## W<sub>2</sub>NbC<sub>3</sub> (P-3m1)
GGA-PBE results
average volume per atom: 10.7 Å³ per atom